PtAu2 in C2/m, -2.4% uniaxial strain along [100] | EAM (force field) | ΔE vs. the undeformed cell: 2.329 meV per atom | uniaxial stress σ (positive in tension): -1.875 GPa
SnZnCu$_{2}$SeTe$_{3}$ in Cm, +3% biaxial strain in the (001) plane | DFT-r2SCAN | unit cell dimension a: 8.744 Å | unit-cell edge length b: 8.786 Å | lattice constant c: 7.252 Å | theoretical density: 5.764 g cm⁻³ | average nearest-neighbor distance: 2.535 Å | shortest Se nearest-neighbour distance: 2.450 Å
Pd$_{4}$Mo in R$\bar{3}$m, -0.75% biaxial strain in the (0001) plane | DFT-r2SCAN | out-of-plane strain ε$_{⊥}$ for the (0001) orientation: 0.523 %
In$_{2}$Cu$_{2}$Sb in P$\bar{3}$m1 | MACE-MPA-0 (machine-learned potential) | volume per atom: 21.6 Å³ per atom
AlCdCuS$_{3}$ in Cm | r2SCAN-L (remark: doubtful) | harmonic average of the effective mass of holes over crystal directions: 1.213 m_0
MgSc2In in P4/mmm | DFT-r2SCAN | density of states N(E) averaged over approximately E$_{F}$ ± 0.2 eV: 0.790 states/eV per atom | average v$_{F}$: 2.922 10⁵ m/s
NaLaOTe in P4/nmm, on the lattice of LaNaOSe | DFT-r2SCAN | low-frequency dielectric constant: 12.5
FeSbS in P21/c | DFT-PBEsol (remark: without LO-TO splitting) | top zone-centre optical mode: 430 cm⁻¹